* wurtzite Al0.67Sc0.33N alloyed with Ti at 8.33% of the metal sites and C at 8.33% of the non-metal sites, zero stress, one Al28Sc16Ti4C4N44 special quasirandom structure (SQS), single-domain: r2SCAN+rVV10 (remark: not checked against measurements) piezoelectric stress constant e33 2.90 C/m2, piezoelectric stress constant e31 -0.75 C/m2, piezoelectric stress constant e15 -0.18 C/m2, piezoelectric stress constant e31,f of a clamped thin film -2.89 C/m2
* α-quartz SiO2 (#154), (Mg_Si + H_i) complex, charge 0, spin 1/2, about C1 symmetry, nucleus: O with 1 Si at 1.61 Å and 1 Mg at 1.89 Å, with the most spin: r2SCAN on HSE06 geometries CQ(¹⁷O) -6.92 MHz, Voronoi atomic spin population ρ 0.455 electrons
* isolated neutral Cu–Cs atom pair, for the lowest-energy unrestricted determinant found: scalar-relativistic r2SCAN net unpaired electron count at an internuclear distance of 1.5 Å 0.00, net unpaired electron count at an internuclear distance of 1.6 Å 0.00, net unpaired electron count at an internuclear distance of 1.8 Å 0.00, net unpaired electron count at an internuclear distance of 2 Å 0.00, net unpaired electron count at an internuclear distance of 2.2 Å 0.00, net unpaired electron count at an internuclear distance of 2.4 Å 0.00
* amorphous In-Ga-Zn oxide (In:Ga:Zn = 3:1:2), O atom (bonded to 1 In and 2 Ga; 3.87 Å from the defect) at interstitial H (charge +1; as a hydroxyl; nearest metals Zn at 2.2 Å, Ga at 2.5 Å, Ga at 2.8 Å, Zn at 2.8 Å and In at 3.0 Å): r2SCAN (remark: not checked against measurements; a learned potential made the glass; without the cell's charged background, about 0.2 eV higher per unit of positive charge; with the core hole its sign may differ) initial-state ΔBE(O 1s) vs. the O mean in the defect-free film 0.26 eV, initial-state chemical shift of the O 1s XPS binding energy from the same atom's defect-free value -0.05 eV
* HfCp(NMe2)3 adsorbed on Mo(110), with half a layer of O in threefold hollows (2×1), molecular adsorbate, areal density 0.89 nm⁻²: rev-vdW-DF2 (remark: at best metastable, as a reacted form is lower in r2SCAN+rVV10) minimum Hf-O distance between adsorbate Hf and surface O 2.19 Å
* Si-centred dangling bond with O₂Si back-bonds near the interface of SiO2 on Si(001), model #2, 0.9 Å into the amorphous SiO2 from interface 1, total charge 0, reaction: Si-H + H′2 → Si-H′ + HH′: RPBE (remark: one path at one site in one model; the same calculation in HSE06 missed its lab check) initial state (IS) energy with the noninteracting neutral passivated defect and H2 gas molecule as the reference 0.30 eV, ETS − [E(neutral passivated site) + E(H2, gas)] 2.58 eV, final-state energy relative to the isolated neutral passivated site and gas-phase H2 0.10 eV
* fourth intermediate in the aqueous cleavage of the Si-N bond of Si(OSiH3)(NH2)2-NHSiH3 (a cluster model of silicon oxynitride) by H3PO4, 3 further explicit waters, etchant at 1 mol/L, associative path; at this point: adduct: B3LYP-D4/C-PCM r(Si–N_leaving) 1.923 Å
* gas-phase ligand-exchange reaction SiHCl3 + BCl3 → SiCl4 + BHCl2: ωB97X-D3(BJ) newly formed Si–Cl bond distance in product 1 2.02 Å, Mayer bond order of the new Si-Cl bond in the first product 1.25, Hirshfeld atomic charge of silicon in product 1 0.34 e, B-H bond length in the second product (bond formed by the reaction) 1.19 Å, Mayer bond index for the B-H bond formed in the second product 0.98, Hirshfeld charge on B in the second product 0.16 e
* freestanding (101)-oriented tetragonal HfO2 (P42/nmc) thin film with a thickness of 5 cation layers, indices based on a 3.6 × 3.6 × 5.2 Å unit cell, Cl substituted for 1 O per 45 Å² on each face, 2 Cl per O removed: r2SCAN+rVV10 (remark: not checked against measurements) average metal–oxygen bond distance for surface O bonded to 4 cations 2.16 Å, average Bader charge of surface O_4c -1.31 e
* Ru(0001)-(2×2) with 0.25 ML of O in hcp sites, surface O atom (bonded to 2 Ru, and to Si of the adsorbate; 0.6 Å above the adsorbate-free surface's top heavy atom) beside reacted Si(nPr)Cl3 (split into C3H7ClSi (on O and Ru) and 2 × Cl (on Ru)), coverage = 0.99/nm2: PBEsol ΔSCF on r2SCAN+rVV10 geometries (remark: its lab check passed, but had no case like this; other products may be lower) O 1s core-electron binding energy (CEBE) from EF on a scale anchored to one measured line 530.19 eV
* F-doped amorphous Ga-Zn-O (one F_O, Ga:Zn = 1:5): DD-PBE0 (remark: a learned potential made the glass; not checked against measurements; some of its traps are shallow in r2SCAN, and may ionise in a larger cell) σ[ε(+1/-1)], site-to-site 0.26 eV
* the gas-phase abstraction IrF6 + CH3 → IrF5 + CH3F: ωB97M-V on a saddle from the learned potential OrbMol-v2 (remark: not checked against measurements; DFT didn't confirm this saddle; strong spin-orbit coupling is left out) transition-state electronic energy relative to the separated reactants (triplet path) -18.4 kJ/mol